Computed values

Task: estimate the DFT-r2SCAN result for S migration by the interstitial mechanism in rutile GeO2 in P42/mnm (path: the lowest for long-range travel along one line, charge +2) (remark: a rival form or path lies close; not checked against measurements).
Answer: migration energy E$_{m}$ at ΔV/V$_{0}$ = -1.5% (hydrostatic) 2.405 eV, migration energy E$_{m}$ at ΔV/V$_{0}$ = +1.5% (hydrostatic) 2.340 eV, migration energy at -2% biaxial strain in the (001) plane 2.725 eV, migration energy at +2% biaxial strain in the (001) plane 1.876 eV, minimum hopping barrier among orientations at ε = -1% under uniaxial stress σ ∥ [100] 2.451 eV and minimum hopping barrier among orientations at ε = +1% under uniaxial stress σ ∥ [100] 2.339 eV

Q: What does DFT-PBEsol give for the band of the bend of CH bonded to two C and Hf (the 5th highest in wavenumber of 6 such; 4 modes per cell) at the reacting site after the step O-H* + HfCp2Cl2 → O-Hf(C5H5)2Cl* + HCl on hydroxylated monoclinic HfO$_{2}$(-111) with terminal and bridging OH densities of 2.3 and 2.3 nm⁻² respectively (1.3 nm² cell) (remark: such values missed their lab check in r2SCAN+rVV10; the product may have lower forms)?
A: The harmonic freq. (intensity-weighted avg.) is 912 1/cm.

Q: What does r2SCAN+rVV10 give for the band of the antisymmetric deformation of CH3 bonded to Si (6 modes per cell) at the reacting site before the step O-SiMe3* + MgCp2 → O-Mg(C5H5)* + Si(C5H5)Me3 (earlier: SiMe3(NMe2) binds at O-H and loses NMe2 as HNMe2) on α-cristobalite SiO$_{2}$(101) surface with 4.9 single silanol groups per nm² (1.6 nm² cell) (remark: not checked against measurements)?
A: The surface-normal component of the infrared intensity per cell is 9.0 km/mol.

Task: estimate the result of a mean-field microkinetic model on optB88-vdW//rev-vdW-DF2 (worse than guessing on published processes) for thermal ALD of Mo on Mo(111) from MoOCl4, then N2H4 (doses: 10 Pa for 2 s then 100 Pa for 10 s, with 5 s purges) (remark: this model missed its lab check; saturation is unsure, as dense layers rebuild the surface; etching; that may be false, as this functional puts deposition too far uphill).
Answer: net number of Mo atoms deposited per unit area per cycle at 400 °C -28 atoms/nm²

Task: estimate the r2SCAN on r2SCAN+rVV10 geometries result for the reaction Si-O + H2 → Si-H + H-O of one molecule with one Si-O bond in amorphous Si4O5N2 (lowest found in a search over such bonds) (remark: the same calculation in r2SCAN+rVV10 missed its lab check on reaction energies; a learned potential made the glass).
Answer: energy of the product minus that of the free molecule plus the empty glass -0.08 eV

Q: What does HISS give for V_P near the interface of a HfO$_{2}$ layer on the In-terminated InP(001) surface (2.0 Å into the InP from interface 2, the lower cation-terminated (001) face of InP against HfO2, at a site bonded to 4 In) (remark: one site in one model; includes a wider rearrangement of the stack; the same calculation in HSE06 missed its lab check)?
A: The effective U for charge state +1 is 0.84 eV, the effective U for charge state 0 is 0.10 eV and the effective U for charge state -1 is 0.73 eV.

Task: estimate the HSE06-D3(BJ)//r2SCAN+rVV10 result for the reaction AlCl3(g) → AlCl2* + Cl* (dissociative adsorption) at two bonded surface atoms (bare Ge and bare Ge) on hydrogen-passivated germanium (110) surface outside the reaction site (1.36 nm² cell) (remark: r2SCAN+rVV10 missed its lab check on barriers).
Answer: forward reaction barrier from the adsorbed state 0.21 eV, ΔE‡ measured from the infinitely separated reactants -1.58 eV and barrier for the reverse reaction 0.01 eV

Task: estimate the r2SCAN-D4//ωB97X-D3(BJ) result for Cl-atom loss on electron ionization of gaseous MoCl$_{5}$(NiPr$_{2}$) (products: MoCl$_{4}$(NiPr$_{2}$)⁺ + Cl + 2 e⁻) (remark: not checked against measurements).
Answer: 0 K thermochemical threshold energy 9.02 eV

Task: estimate the DFT-HSE06 result for Ge on Hf's site near the interface of amorphous HfO2 on amorphous InGaZn4O7 (1.1 Å into the amorphous HfO2 from interface 1, at a site bonded to 5 O) (remark: one site in one model).
Answer: M$_{tot}$ (spin) for charge state 0 0.00 μB, d(Ge–O), shortest bond of the Ge atom, q = 0 1.744 angstrom and q$_{IAO}$(Ge), charge state 0 1.55 e

Q: What does r2SCAN-D4//ωB97X-D3(BJ) give for the gas-phase ligand-exchange reaction SiBr(CH$_{3}$)$_{3}$ + Al(CH$_{3}$)$_{3}$ → Si(CH$_{3}$)$_{4}$ + Al(CH$_{3}$)$_{2}$Br (remark: not checked against measurements)?
A: The enthalpy of the singlet transition state relative to the separated reactants at 298 K is 85.2 kJ mol⁻¹.

Task: estimate the DFT-r2SCAN result for a Ga atom (neighbours O at 1.92, 1.92, 1.94 and 2.04 Å; H at 1.67 Å; nearest metal Ga at 2.72 Å; 1.67 Å from the defect) at an O vacancy holding one H (charge 0; as H on metal; the missing O was bonded to 2 Ga and 2 Zn; nearest metals Ga at 1.8 Å, Ga at 2.0 Å, Zn at 2.1 Å, Zn at 2.7 Å and Zn at 2.8 Å) in amorphous Ga-Zn-O with Ga:Zn = 2:1 (remark: not checked against measurements; a learned potential made the glass; this method's Ga and In couplings were 30 to 70% too small in two measured radicals; the isotropic part lacks core polarization; this form is never the stable one in HSE06).
Answer: ⁶⁹Ga Fermi-contact hyperfine constant -92.0 MHz, ⁶⁹Ga principal hyperfine coupling (smallest in magnitude) -73.0 MHz, principal ⁶⁹Ga HFCC (middle in magnitude) -100 MHz and ⁶⁹Ga hyperfine coupling A$_{zz}$ (largest-magnitude principal value) -104 MHz

Task: estimate the r2SCAN on r2SCAN+rVV10 geometries result for the reaction In-O + HCl → In-Cl + H-O of one molecule with one In-O bond in InGaZnO$_{4}$ with an amorphous structure (mean over 3 typical bonds) (remark: the same calculation in r2SCAN+rVV10 missed its lab check on reaction energies; a learned potential made the glass; the search is unsure in glasses with a metal; at some sites the attacked bond doesn't fully break).
Answer: energy of the product minus that of the free molecule plus the empty glass 1.23 eV

Q: What does ωB97X-D3(BJ) give for the reactant complex of the gas-phase reaction MoO2(acac)2 + SiH(NH2)3 → MoH(O)(OSi(NH2)3)(acac)2 (singlet; second reactant: a molecular model of a hydride on nitride; surface modeled: silicon nitride; acac: acetylacetonate)?
A: The entropy change from the isolated reactants at 298 K and 1 bar is -178.9 J/(mol K) and the sum of Hirshfeld charges on the atoms of the first reactant is 0.06 e.

Q: What does PBE0-D3(BJ)/SMD//B3LYP-D4 give for the Si–N scission of a water-solvated silicon nitride cluster (Si(NH$_{2}$)F$_{2}$-N(SiH$_{3}$)$_{2}$) by H$_{3}$PO$_{4}$ in combination with the H$_{3}$O⁺ cation (3 further explicit waters, etchant at 1 mol/L, its parts already together, associative path) (remark: this method missed its lab check; in ωB97M-V/SMD it lies below a neighboring minimum, so is no barrier from that side)?
A: The relative Gibbs energy of TS4 (hydrogen transfer, 25 °C, separated reactants taken as zero) is -52.3 kJ mol⁻¹.

Q: What does binary-encounter-Bethe (BEB) theory on Hartree-Fock orbitals with an ωB97M-V threshold give for gaseous IrO2(OH)2 (name: dihydroxodioxoiridium) (remark: not checked against measurements; its ionization threshold is unsure)?
A: The total EI cross section (10 eV) is 0.00479 Å².

Q: What does TASK give for missing O atom near the interface of amorphous La$_{2}$O$_{3}$ with amorphous SiO$_{2}$ (2.4 Å into the amorphous La2O3 from interface 1, at a site bonded to 3 La) (remark: one site in one model; the same calculation in HSE06 missed its lab check)?
A: The Fermi level above the amorphous La$_{2}$O$_{3}$ VBM at which charge states +1 and 0 have equal formation energy is 3.76 eV.

Task: estimate the DFT-HSE06 result for a silicon-on-nitrogen antisite neighboring a silicon-on-nitrogen antisite (Si$_{\mathrm{N}}$–Si$_{\mathrm{N}}$) in beta-Si$_{3}$N$_{4}$ in P6$_{3}$/m (charge -1, spin 1/2, on the N site with 3 Si at a mean 1.73 Å and the N site with 3 Si at a mean 1.73 Å, about C1 symmetry, nucleus: Si with 4 Si at 2.17 to 2.25 Å, part of the defect, 3.31 Å from the atom with the most spin) (remark: this charge is never the stable one).
Answer: net unpaired spin inside the atomic Voronoi polyhedron 0.006 electrons and d-projected spin magnetization within the atom's PAW sphere 0.001 electrons

Q: What does harmonic transition-state theory on optB88-vdW//rev-vdW-DF2 give for the surface reaction HCOOH* → HCOO* + H* on the (211) face of iridium at an initial methylcyclopentadienyl (MeCp) coverage of 1.6 nm⁻² (1.82 nm² cell) (remark: the same calculation in rev-vdW-DF2 missed its lab check on clean surfaces' barriers; any barrier to entering the layer is left out)?
A: The decadic logarithm of the reactive sticking coefficient at 300 °C in the absence of blocking by the layer is 0.0.

Q: What does r2SCAN ΔSCF give for an added O atom (bonded to 3 W at 2.06 to 2.17 Å and 1 Al at 2.17 Å; 1.4 Å outside the electrode's outer plane) at interstitial O (1.4 Å outside the electrode's outer plane) in a stack of W(110)/a-Al$_{2}$O$_{3}$/W(110) MIM structure with 6.2 added oxygen atoms per nm² (remark: atoms' shifts narrowly missed their lab check; one small model of the interface; the stack has a lower, rebuilt form; the oxide's binding energies are probably too high)?
A: The O 1s BE (vs. E$_{F}$, calibrated to one measured line) is 530.72 eV.

Task: estimate the RPBE on r2SCAN geometries result for potassium diffusion via vacancies in cubic IrAl in Pm-3m (on Al's site, paired with a vacancy of Al) (remark: not checked against measurements; may not be converged with the cell's size).
Answer: solute–vacancy binding enthalpy at 0 K (positive when the pair is bound) -0.28 eV

Q: What does RPBE give for tetragonal ZrAl$_{3}$ in I4/mmm (D023 structure, in shear on (001) along [110], other stresses relaxed)?
A: The Cauchy shear stress τ under 19% shear deformation is 11.3 GPa, the Cauchy shear stress τ under 21% shear deformation is 11.0 GPa and the Cauchy shear stress τ under 24.5% shear deformation is 10.0 GPa.

Task: estimate the one-shot HSE06 on r2SCAN+rVV10 orbitals and geometries result for a free-standing (-111) slab of monoclinic (P21/c) HfO$_{2}$ with 6 cation layers (bare, doped with 2 Sc for Hf and 1 O vacancy per 44 Å² cell, dopants in the second cation layer) (remark: not checked against measurements; includes a move of the O vacancy to the surface).
Answer: ΔE$_{sol}$ for host + bixbyite Sc$_{2}$O$_{3}$ → Sc-doped host + monoclinic HfO$_{2}$ 0.441 eV per Sc

Task: estimate the DFT-r2SCAN result for BeSe in F-43m (in shear on (111) along [11-2], other stresses relaxed) (remark: on a coarse k-mesh that may miss the band edges).
Answer: E$_{g}$ at σ$_{max}$(r2SCAN) 1.02 eV

Q: What does DFT-r2SCAN give for an In atom (bonded to 5 O; to 6 O without the defect; 3.40 Å from the defect) at interstitial H (charge -1; as H on metal; nearest metals In at 1.8 Å, In at 2.6 Å, In at 2.9 Å, In at 3.0 Å and In at 3.1 Å) in amorphous indium gallium zinc oxide with an atomic ratio of In:Ga:Zn = 10:1:1 (remark: such values missed their lab check, which had only other elements; a learned potential made the glass; the structure isn't a minimum in HSE06; usually not the lowest form at this charge)?
A: The quadrupole coupling constant C_Q of ¹¹⁵In is -198 MHz and the electric-field-gradient (EFG) asymmetry η is 0.88.

Task: estimate the optB86b-vdW on r2SCAN geometries result for gallium diffusion via vacancies in orthorhombic IrSi in Pnma (on Si's site, paired with a vacancy of Si, axes b < a < c) (remark: not checked against measurements; activation energies built on it missed their lab check).
Answer: E$_{m}$ along [010] 1.14 eV, E$_{m}$ (3D), upper bound 1.68 eV and E$_{saddle}$,max (solute hops) − E$_{min}$ (solute–vacancy pair) 0.72 eV

Q: What does DFT-r2SCAN give for an O atom (bonded to 3 In and 2 Zn; 3.95 Å from the defect) at an O vacancy holding two H (charge 0; as two H on metals; the missing O was bonded to 1 In and 2 Zn; nearest metals Zn at 2.0 Å, In at 2.0 Å, Zn at 2.3 Å, In at 3.2 Å and Ga at 3.5 Å) in amorphous indium gallium zinc oxide with an atomic ratio of In:Ga:Zn = 3:1:2 (remark: such values missed their lab check; a learned potential made the glass; the sign means little, as η is near 1)?
A: The C_Q(¹⁷O) is 2.44 MHz and the electric-field-gradient (EFG) asymmetry η is 1.

Q: What does DFT-HSE06 give for Sb on Se's site in Ge4SeS3 in P-1 (an ordered alloy) (remark: a further charge may be stable; not checked against measurements)?
A: The minimum stable charge state is -1 e.

Q: What does rev-vdW-DF2 give for the reaction NH$_{3}$* + F* → NH$_{2}$* + HF* on the Al/Ru-terminated RuAl(110) surface?
A: The length of the breaking N-H bond in the transition state is 1.55 angstrom, the TS H···F distance (bond formation) is 1.03 angstrom, the abs(ν$_{imag}$) at the TS, rigid slab is 121 1/cm, the q$_{ads}$(TS), net Bader charge is -0.73 e and the E$_{ZPE}$(TS) − E$_{ZPE}$(IS) is -0.10 eV.

Task: estimate the HSE06 on r2SCAN geometries result for a Ga atom (bonded to 4 O at 1.79 to 1.89 Å) (the higher in coupling of 2 such) in amorphous Ga-Zn-O with Ga:Zn = 5:1 (defect-free, quenched sample 6) (remark: such values missed their lab check; a learned potential made the glass).
Answer: NQCC C_Q for Ga-71 -10.5 MHz

Q: What does HSE06+rVV10 on r2SCAN+rVV10 geometries give for lone calcium adatom on suspended monolayer 1H-MoSe$_{2}$ with a molybdenum monovacancy (remark: not checked against measurements; a trap on the path costs more to leave; leaving the opening costs more)?
A: The barrier to cross the sheet from its landing position is 0.14 eV.

Task: estimate the DFT-HSE06 result for magnesium replacing gallium neighboring zinc replacing gallium (Mg$_{\mathrm{Ga}}$–Zn$_{\mathrm{Ga}}$) in β-Ga$_{2}$O$_{3}$ in C2/m (charge -1, spin 1/2, on the Ga site with 4 O at a mean 1.84 Å and the Ga site with 6 O at a mean 2.00 Å, about C1 symmetry, nucleus: Zn with 4 O at 1.89 to 1.99 Å, part of the defect, 1.99 Å from the atom with the most spin) (remark: the isotropic part lacks core polarization).
Answer: ⁶⁷Zn Fermi contact parameter a -12.9 MHz and axial hyperfine parameter b(⁶⁷Zn) (where A∥ = a + 2b) -1.56 MHz

Task: estimate the CCSD(T)//ωB97X-D3(BJ) result for gaseous Cu(NH3) (name: amminecopper) (remark: not checked against measurements).
Answer: EA (adiabatic, anion made up of loosely associated fragments) 0.89 eV and anion VDE (anion is a weakly bound complex of fragments) 1.47 eV